Computed values

compound  case  method  remark  activation energy for migration of the Mn interstitial or interstitialcy along [-101] [eV]  activation energy for migration of the Mn interstitial or interstitialcy along [1-21] [eV]
Mn diffusion along the coincidence interface of Cu(111) with bcc Ta(110)  14:10 interface supercell, azimuthal rotation 10.2°, misfit strain of 3.1% and -2.7% taken up by Ta  r²SCAN  this method missed its lab check; an idealized interface  1.59  1.59